{"compound": "orthorhombic Cu2GeSe3", "space_group": "Imm2, #44", "system": "r2SCAN structure, axes a < c < b", "method": "LAK", "remark": "its Fermi surface is small, so slight doping could change this greatly; it has a gap, or nearly one, in some functional, so may be no metal", "mean Fermi velocity [×10⁵ m/s]": 3.17}